Computed values

Crystal	Space group	Functional	E_f [eV/atom]
monoclinic Sc6CP2	P2_1/c	PBEsol	-0.94